InCuGa2O4 (space group #187), (11-20) slab, 6.0 Å thick layer / HSE06 (remark: doubtful: the cells may differ in a second way, such as a distortion that only some of them made, so their differences needn't come from the stated change) / calculated band gap 0.35 eV
Ti2Ru3Ni2Al3 (space group #12), (100) slab, 11.9 Å thick layer / HSE06 / calculated band gap 0.00 eV
Sr2Pd2In3 (space group C2/m) / rMS-RPBEl / calculated band gap 0.00 eV
Pd4AuSn (space group #12) / rev-vdW-DF2 / calculated band gap 0.00 eV
CaZnP (space group #12), (110) slab, 7.4 Å thick layer / r²SCAN / calculated band gap 0.17 eV
Zr2O (space group Pnnm) / HSEsol / calculated band gap 0.00 eV
Ti3FeIr2 (space group P4/mmm), (110) surface, 4.1 Å film / PBEsol+DMFT / calculated band gap 0.00 eV
KInSbH (space group #160), (11-20) slab, 6.8 Å thick layer / HISS / calculated band gap 1.14 eV
V2RhPd2 (space group I4/mmm), (110) surface, 7.6 Å film / vdW-DF2 / calculated band gap 0.00 eV
Y2CoAl4Ge2, thin (001)-oriented layer, thickness ≈ 10 Å, indices referred to the ordered cell, Sc substituted for the outermost Y / PBEsol / calculated band gap 0.00 eV
HfZr3VN5 (space group I4mm), (110) surface, 6.7 Å film / HSE12s (remark: not the ground state) / calculated band gap 0.00 eV
Cs2PdSb2 (space group #63) / HSE06 / calculated band gap 1.34 eV
Li3YAs2 (space group #164) / HSEsol / calculated band gap 0.60 eV
LiAgMoO4 (space group #82), (100) slab, 12.6 Å thick layer / HSEsol / calculated band gap 4.30 eV
Zr3TaPt2Ge4 (space group #8) / HSE06 / calculated band gap 0.00 eV
cesium lead bromide (CsPbBr3) (space group #63) / r²SCAN / calculated band gap 3.17 eV
LaAuAs, thin (11-20)-oriented layer, around 9 Å in thickness, indices relative to the ordered structure's axes / HISS / calculated band gap 0.00 eV
Hg3S2Se (space group #36), (010) slab, 10.9 Å thick layer / r²SCAN / calculated band gap 0.75 eV
cubic diamond (carbon) / GFN1-xTB (tight binding) / calculated band gap 6.04 eV; vs lab value: band gap 5.45 eV (diamond, undoped)
Sc2AlNbO7 (space group #8), (010) slab, 4.4 Å thick layer / HSEsol / calculated band gap 5.08 eV
CrFe2Pd8 (space group #12) / rMS-RPBEl (remark: not the ground state) / calculated band gap 0.00 eV
Ba3Pd2Ga2 (space group #71), (100) slab, 10.9 Å thick layer / HSE12 / calculated band gap 0.00 eV
LaScPt2Ge2 (space group #164), (10-10) slab, 7.6 Å thick layer / PBEsol / calculated band gap 0.00 eV
V3PO7 (space group #160), (11-20) slab, 4.0 Å thick layer / r2SCAN+D3(BJ)-ATM / calculated band gap 0.64 eV